DFT results

Calculations on MgMnGa2O6 (R3, #146) with r2SCAN+U (remark: without LO-TO splitting) yield an ω_max(Γ) of 684 cm⁻¹.